We ran GGA-PBEsol on Ba2Zn2Ge (space group C2/c) and found that its softest optical mode frequency at q = 0 (negative if unstable) is 41.40 cm-1.
We ran GGA-PBEsol on holmium polonide (HoPo) (space group I4/mmm) and found that its c lattice constant is 6.342 Å, its ρ_calc is 9.669 g/cm^3, its mean nearest-neighbor separation is 3.171 Å and its shortest center-to-vertex distance in the Ho coordination polyhedron is 3.171 Å.
We ran LDA on Mn3Si (space group P63/mmc) (spins up-up-down) (remark: doubtful: it includes the strain energy of another functional's geometry) and found that its E − E(FM start) is -13.69 meV per Mn atom.
We ran TM on nickel(II) oxide (NiO) (space group R-3m) (uniaxial [1-100] strain of +1.5%, laterally clamped) and found that its largest single-site spin moment (m_max) is 1.468 μ_B. In the lab, unstrained NiO (rhombohedral, R-3m) shows an ordered moment of 2 μB (for Ni, neutron diffraction).
We ran vdW-DF-cx on ZnMnF6 (space group P312) (remark: doubtful: it includes the strain energy of another functional's geometry) and found that its E_f is -2.5 eV/atom.
We ran PET-OMat-S (machine-learned potential) on Rh2NiAl4 (space group R-3m) and found that its isotropic shear modulus μ (Hill approximation) is 65.13 GPa, its E_VRH is 170.5 GPa, its elastic modulus C11 is 247.8 GPa, its elastic modulus C12 is 105.8 GPa, its elastic modulus C13 is 101.7 GPa and its elastic modulus C33 is 227.4 GPa.
We ran BEEF-vdW on Pb2OPo (space group P4/nmm) and found that its hole effective mass (harmonic mean over directions) is 0.239 m0.
When LaLuSi2 (space group Amm2) is calculated with HSE, the softest optical mode frequency at q = 0 (negative if unstable) is 111.7 cm-1.
When AgAuZnSiS4 (space group I-4) (+1% (001) biaxial strain) is calculated with HSE, the a is 5.352 Å, the c lattice constant is 11.70 Å, the ρ_calc is 5.217 g/cm^3, the mean nearest-neighbor separation is 2.272 Å, the shortest center-to-vertex distance in the S coordination polyhedron is 2.143 Å and the first-shell S bond distance (max.) is 2.551 Å.
When Hf2CTe (space group P6_3/mmc) is calculated with r²SCAN, the E_f is -1.0 eV/atom.
We ran r²SCAN on Fe2PtNiSi4 (space group Amm2) and found that its density of states within about 0.2 eV of the Fermi energy is 0.437 states/eV per atom, its electron spin polarization in an energy window around E_F is -63.32 % and its largest single-site spin moment (m_max) is 1.658 μ_B.
When CuSnO2 (space group C2/m) (-3% (010) biaxial strain) is calculated with r2SCAN+D3(BJ) (remark: doubtful), the calculated E_g is 0.5 eV.
We ran PBEsol+DMFT on Ta2NbW5 (space group Fmmm) and found that its largest screened d-shell local moment in the paramagnetic phase is 0.000 μ_B, its largest equal-time local magnetic moment of any d shell is 1.695 μ_B and its mass enhancement factor is 1.008.
When Cu4Hg2SiGeS4Se4 (space group P1) (at 2 GPa) is calculated with HSE, the calculated minimum direct energy gap is 1.157 eV.
We ran PET-OMAD-S (machine-learned potential) on InAl3N2Sb2 (space group Cmm2) and found that its E_f is -0.3 eV/atom.
When aluminium vanadate (AlVO4) (space group Cmcm) is calculated with BLYP, the hole effective mass (harmonic mean over directions) is 1.999 m0.
When Sr2TeI2 (space group P-3m1) is calculated with HSE06+D3(BJ), the strong-absorption onset (α = 10 μm⁻¹) is 4.181 eV, the reflectance R at λ = 589 nm is 12.48 %, the refractive index n (λ = 589 nm) is 2.092, the k at 589 nm is 0.000, the refractive index n (λ = 193 nm) is 2.494 and the k at 193 nm is 1.397.
When WCr2PtN (space group P4/mmm) is calculated with SCAN, the density of states within about 0.4 eV of the Fermi energy is 0.620 states/eV per atom and the largest single-site spin moment (m_max) is 2.337 μ_B.
We ran HSE on HfTaAg (space group P4/nmm) and found that its density of states within about 0.2 eV of the Fermi energy is 0.619 states/eV per atom.
When FePd3Ni4 (space group I4/mmm) is calculated with PET-OMat-S (machine-learned potential), the elastic modulus C44 is 106.7 GPa, the Voigt-Reuss-Hill Poisson ratio ν_VRH is 0.308, the polycrystalline P-wave velocity is 5.257 km/s, the polycrystalline shear wave velocity is 2.769 km/s and the Debye temperature Θ_D from the average sound velocity is 394.9 K.
When Ru4RhNi (space group P3m1) is calculated with PET-OMat-S (machine-learned potential), the isotropic shear modulus μ (Hill approximation) is 135.2 GPa, the E_VRH is 347.2 GPa, the elastic modulus C11 is 469.6 GPa, the elastic modulus C12 is 171.4 GPa, the elastic modulus C13 is 159.5 GPa and the elastic modulus C33 is 492.6 GPa.
We ran MS1 on Ba3FeSn2O9 (space group P-3m1) (external pressure of 2.5 GPa) and found that its net magnetization is 0.3 μB/atom.
When ScPt3Ge (space group P4mm) is calculated with HSE, the calculated E_g is 0.0 eV.
We ran optPBE-vdW on NbSn4 (space group I-42m) and found that its density of states within about 0.4 eV of the Fermi energy is 0.513 states/eV per atom.
We ran DD-r2SCANH on vacancy-ordered double perovskite Rb2SeBr6 (space group Fm-3m) and found that its calculated E_g is 3.4 eV.
When TiTaFeIr (space group F-43m) is calculated with PBEsol+DMFT, the largest screened d-shell local moment in the paramagnetic phase is 1.477 μ_B and the largest equal-time local magnetic moment of any d shell is 2.103 μ_B.
We ran OFR2 on FeTi2Ga2 (space group P4/mbm) (-3% (001) biaxial strain) and found that its density of states within about 0.2 eV of the Fermi energy is 0.576 states/eV per atom, its electron spin polarization in an energy window around E_F is 1.48 % and its largest single-site spin moment (m_max) is 1.780 μ_B.
We ran GGA-PBEsol on CuBiTe (space group C2/c) and found that its atomic volume is 24 Å³/atom.
We ran optB88-vdW+U+SOC on ErZrCo2 (space group Fm-3m) and found that its net magnetization is 0.9 μB/atom.
When cubic aluminum nitride (space group F-43m) (external pressure of 6 GPa) is calculated with HSE, the calculated E_g is 4.6 eV. As measured, AlN (zincblende, F-43m) at ambient pressure has a band gap of 5.34 eV.
We ran r²SCAN on In3Ga2NSb4 (space group Imm2) and found that its density of states within about 0.2 eV of the Fermi energy is 0.135 states/eV per atom.
We ran HSE on Tl2TaSBr5 (space group I4mm) and found that its E_f is -1.0 eV/atom.